At the DFT (PBEsol) level, a thin (100)-oriented layer of HfTiSi₂ (about 7 Å thick (on the ordered crystal's own axes)) shows a density of states within about 0.2 eV of the Fermi level of 0.607 states/eV per atom.

At the r²SCAN+D3(BJ) level, HfPt₂S₆ [P3̄1m] shows a lattice constant a of 6.050 Å, a lattice constant c of 5.889 Å, a density of 6.769 g/cm³, a mean distance to the nearest neighbour of 2.416 Å and a mean spacing of the layers of 5.888 Å.